{"compound": "cinnabar (HgS)", "space_group": "P3221", "method": "r²SCAN+rVV10 and r²SCAN", "remark": "signs depend on the cell's orientation", "piezoelectric strain coefficient (d11) [pC/N]": 17.7, "piezoelectric strain coefficient (d14) [pC/N]": -27.6}
{"compound": "AlNOZn", "space_group": "No. 29", "method": "r2SCAN meta-GGA", "remark": "signs depend on the cell's orientation", "piezoelectric strain coefficient (d15) [pC/N]": -4.9, "piezoelectric strain coefficient (d24) [pC/N]": -5.7, "piezoelectric strain coefficient (d31) [pC/N]": -2.7, "piezoelectric strain coefficient (d32) [pC/N]": -3.1, "piezoelectric strain coefficient (d33) [pC/N]": 5.2}
{"compound": "HSeY", "space_group": "No. 187", "method": "r2SCAN meta-GGA", "remark": "signs depend on the cell's orientation", "piezoelectric strain coefficient (d22) [pC/N]": 2.3}
{"compound": "SrB5O7F3", "space_group": "Cmc21", "method": "r2SCAN meta-GGA", "remark": "signs depend on the cell's orientation", "piezoelectric strain coefficient (d15) [pC/N]": 0.7, "piezoelectric strain coefficient (d24) [pC/N]": 1.9, "piezoelectric strain coefficient (d31) [pC/N]": -0.6, "piezoelectric strain coefficient (d32) [pC/N]": 2.0, "piezoelectric strain coefficient (d33) [pC/N]": 5.6}
{"compound": "KAl₂(PO₄)₂F·4H₂O", "space_group": "No. 32", "method": "r²SCAN+rVV10 and r²SCAN", "remark": "signs depend on the cell's orientation", "piezoelectric strain coefficient (d15) [pC/N]": -13.8, "piezoelectric strain coefficient (d24) [pC/N]": -20.8, "piezoelectric strain coefficient (d31) [pC/N]": -1.7, "piezoelectric strain coefficient (d32) [pC/N]": 1.6, "piezoelectric strain coefficient (d33) [pC/N]": -7.1}
{"compound": "Na₂HPO₃·5H₂O", "space_group": "No. 31", "method": "r²SCAN+rVV10 and r²SCAN", "remark": "signs depend on the cell's orientation", "piezoelectric strain coefficient (d15) [pC/N]": -1.5, "piezoelectric strain coefficient (d24) [pC/N]": 8.1, "piezoelectric strain coefficient (d31) [pC/N]": -1.6, "piezoelectric strain coefficient (d32) [pC/N]": 0.4, "piezoelectric strain coefficient (d33) [pC/N]": 4.5}
{"compound": "FLaTe", "space_group": "No. 187", "method": "r2SCAN meta-GGA", "remark": "signs depend on the cell's orientation", "piezoelectric strain coefficient (d22) [pC/N]": -4.0}
{"compound": "ZrRuTe", "space_group": "F-43m", "method": "r2SCAN meta-GGA", "remark": "signs depend on the cell's orientation", "piezoelectric strain coefficient (d14) [pC/N]": -11.0}
{"compound": "BaBiO₆Ru", "space_group": "No. 149", "method": "r²SCAN and HSE06", "remark": "signs depend on the cell's orientation", "piezoelectric strain coefficient (d14) [pC/N]": 6.0, "piezoelectric strain coefficient (d22) [pC/N]": 5.6}
{"compound": "AsGePZn", "space_group": "No. 24", "method": "r2SCAN meta-GGA", "remark": "signs depend on the cell's orientation", "piezoelectric strain coefficient (d14) [pC/N]": -1.1, "piezoelectric strain coefficient (d25) [pC/N]": -1.3, "piezoelectric strain coefficient (d36) [pC/N]": -2.1}
{"compound": "Al₃NbO₁₄Si₂Sr₃", "space_group": "No. 150", "method": "r2SCAN meta-GGA", "remark": "signs depend on the cell's orientation", "piezoelectric strain coefficient (d11) [pC/N]": -4.4, "piezoelectric strain coefficient (d14) [pC/N]": -0.3}
{"compound": "AgGaGeS₄", "space_group": "No. 82", "method": "r2SCAN meta-GGA", "remark": "signs depend on the cell's orientation", "piezoelectric strain coefficient (d14) [pC/N]": -5.7, "piezoelectric strain coefficient (d15) [pC/N]": -4.5, "piezoelectric strain coefficient (d31) [pC/N]": 0.1, "piezoelectric strain coefficient (d36) [pC/N]": -8.6}
{"compound": "SrCaB₅O₉Cl·H₂O", "space_group": "No. 1", "method": "r2SCAN meta-GGA", "remark": "signs depend on the cell's orientation", "piezoelectric strain coefficient (d11) [pC/N]": 1.2, "piezoelectric strain coefficient (d12) [pC/N]": -0.4, "piezoelectric strain coefficient (d13) [pC/N]": 1.5, "piezoelectric strain coefficient (d14) [pC/N]": -5.5, "piezoelectric strain coefficient (d15) [pC/N]": -1.0, "piezoelectric strain coefficient (d16) [pC/N]": -1.8}
{"compound": "ordered MgTe₀.₂Se₀.₈", "space_group": "No. 119", "method": "r²SCAN+rVV10 and r²SCAN", "remark": "signs depend on the cell's orientation", "piezoelectric strain coefficient (d15) [pC/N]": -9.4, "piezoelectric strain coefficient (d31) [pC/N]": -4.9}
{"compound": "Fe2SeS3", "space_group": "Pm", "method": "r2SCAN meta-GGA", "remark": "signs depend on the cell's orientation", "piezoelectric strain coefficient (d11) [pC/N]": -0.1, "piezoelectric strain coefficient (d12) [pC/N]": -0.5, "piezoelectric strain coefficient (d13) [pC/N]": -0.1, "piezoelectric strain coefficient (d15) [pC/N]": 0.3, "piezoelectric strain coefficient (d24) [pC/N]": 0.5, "piezoelectric strain coefficient (d26) [pC/N]": -0.4}
{"compound": "Al17O21N3", "space_group": "P1", "method": "r2SCAN meta-GGA", "remark": "signs depend on the cell's orientation", "piezoelectric strain coefficient (d31) [pC/N]": 0.0, "piezoelectric strain coefficient (d32) [pC/N]": 0.1, "piezoelectric strain coefficient (d33) [pC/N]": 0.0, "piezoelectric strain coefficient (d34) [pC/N]": 0.2, "piezoelectric strain coefficient (d35) [pC/N]": -1.6, "piezoelectric strain coefficient (d36) [pC/N]": 0.0}
{"compound": "Ag₂BaGeS₂Se₂", "space_group": "No. 5", "method": "r²SCAN+rVV10 and r²SCAN", "remark": "signs depend on the cell's orientation", "piezoelectric strain coefficient (d34) [pC/N]": 0.6, "piezoelectric strain coefficient (d36) [pC/N]": -2.1}
{"compound": "HfMgO₆V₂", "space_group": "No. 1", "method": "r²SCAN+U and HSE06", "remark": "signs depend on the cell's orientation", "piezoelectric strain coefficient (d11) [pC/N]": -0.7, "piezoelectric strain coefficient (d12) [pC/N]": 0.2, "piezoelectric strain coefficient (d13) [pC/N]": 0.6, "piezoelectric strain coefficient (d14) [pC/N]": 4.2, "piezoelectric strain coefficient (d15) [pC/N]": 2.7, "piezoelectric strain coefficient (d16) [pC/N]": 2.3}
{"compound": "ordered SnSe₀.₅S₁.₅", "space_group": "No. 8", "method": "r²SCAN+rVV10 and r²SCAN", "remark": "signs depend on the cell's orientation", "piezoelectric strain coefficient (d11) [pC/N]": -1.7, "piezoelectric strain coefficient (d12) [pC/N]": -0.2, "piezoelectric strain coefficient (d13) [pC/N]": 0.7, "piezoelectric strain coefficient (d15) [pC/N]": -0.7, "piezoelectric strain coefficient (d24) [pC/N]": -0.5, "piezoelectric strain coefficient (d26) [pC/N]": -4.2}
{"compound": "ScP3O9", "space_group": "Cc", "method": "r2SCAN meta-GGA", "remark": "signs depend on the cell's orientation", "piezoelectric strain coefficient (d31) [pC/N]": 0.4, "piezoelectric strain coefficient (d32) [pC/N]": -0.8, "piezoelectric strain coefficient (d33) [pC/N]": 1.3, "piezoelectric strain coefficient (d35) [pC/N]": 1.8}
{"compound": "2H-GaSb", "method": "r²SCAN+rVV10 and r²SCAN", "remark": "signs depend on the cell's orientation", "piezoelectric strain coefficient (d15) [pC/N]": 2.2, "piezoelectric strain coefficient (d31) [pC/N]": 1.1, "piezoelectric strain coefficient (d33) [pC/N]": -2.7}
{"compound": "GeO2N", "space_group": "Pm", "method": "r²SCAN+rVV10 and r²SCAN", "remark": "signs depend on the cell's orientation", "piezoelectric strain coefficient (d11) [pC/N]": -14.0, "piezoelectric strain coefficient (d12) [pC/N]": 0.2, "piezoelectric strain coefficient (d13) [pC/N]": 11.5, "piezoelectric strain coefficient (d15) [pC/N]": 6.2, "piezoelectric strain coefficient (d24) [pC/N]": -1.2, "piezoelectric strain coefficient (d26) [pC/N]": 5.5}
{"compound": "AuScTe₂", "space_group": "No. 113", "method": "r²SCAN+rVV10 and r²SCAN", "remark": "signs depend on the cell's orientation", "piezoelectric strain coefficient (d14) [pC/N]": -21.8, "piezoelectric strain coefficient (d36) [pC/N]": -17.8}
{"compound": "SSe₂", "space_group": "No. 4", "method": "r²SCAN+rVV10 and r²SCAN", "remark": "signs depend on the cell's orientation", "piezoelectric strain coefficient (d34) [pC/N]": 7.7, "piezoelectric strain coefficient (d36) [pC/N]": 13.2}
{"compound": "ordered FeSe₀.₅S₀.₅", "space_group": "No. 99", "method": "r²SCAN+rVV10 and HSE06", "remark": "signs depend on the cell's orientation", "piezoelectric strain coefficient (d15) [pC/N]": -2.2, "piezoelectric strain coefficient (d31) [pC/N]": -0.9, "piezoelectric strain coefficient (d33) [pC/N]": 0.5}
{"compound": "Al₂MnS₃Se", "space_group": "No. 1", "method": "r²SCAN and HSE06", "remark": "signs depend on the cell's orientation", "piezoelectric strain coefficient (d21) [pC/N]": -0.1, "piezoelectric strain coefficient (d22) [pC/N]": 0.0, "piezoelectric strain coefficient (d23) [pC/N]": 0.0, "piezoelectric strain coefficient (d24) [pC/N]": 0.6, "piezoelectric strain coefficient (d25) [pC/N]": 3.6, "piezoelectric strain coefficient (d26) [pC/N]": -0.3}
{"compound": "Ca₃O₇Ru₂", "space_group": "No. 36", "method": "PBEsol+U", "remark": "signs depend on the cell's orientation", "piezoelectric strain coefficient (d34) [pC/N]": 0.4, "piezoelectric strain coefficient (d36) [pC/N]": 0.3}
{"compound": "lithium niobate-type MgO₃Ti", "method": "r2SCAN meta-GGA", "remark": "signs depend on the cell's orientation", "piezoelectric strain coefficient (d15) [pC/N]": 33.8, "piezoelectric strain coefficient (d22) [pC/N]": 8.0, "piezoelectric strain coefficient (d31) [pC/N]": -0.4, "piezoelectric strain coefficient (d33) [pC/N]": 7.5}
{"compound": "BeMgS₂", "space_group": "No. 122", "method": "r2SCAN meta-GGA", "remark": "signs depend on the cell's orientation", "piezoelectric strain coefficient (d14) [pC/N]": 1.9, "piezoelectric strain coefficient (d36) [pC/N]": 7.2}
{"compound": "weberite-type O₇Sm₃Ta", "space_group": "No. 20", "method": "r2SCAN meta-GGA", "remark": "signs depend on the cell's orientation", "piezoelectric strain coefficient (d14) [pC/N]": -1.6, "piezoelectric strain coefficient (d25) [pC/N]": 0.5, "piezoelectric strain coefficient (d36) [pC/N]": -3.1}
{"compound": "ordered Cd₀.₅Zn₀.₅S", "space_group": "No. 156", "method": "r2SCAN meta-GGA", "remark": "signs depend on the cell's orientation", "piezoelectric strain coefficient (d15) [pC/N]": -9.0, "piezoelectric strain coefficient (d22) [pC/N]": 5.1, "piezoelectric strain coefficient (d31) [pC/N]": -2.4, "piezoelectric strain coefficient (d33) [pC/N]": 3.8}
{"compound": "In3AsP2", "space_group": "Cc", "method": "r²SCAN+rVV10 and r²SCAN", "remark": "signs depend on the cell's orientation", "piezoelectric strain coefficient (d31) [pC/N]": 0.0, "piezoelectric strain coefficient (d32) [pC/N]": 0.0, "piezoelectric strain coefficient (d33) [pC/N]": 0.0, "piezoelectric strain coefficient (d35) [pC/N]": 0.0}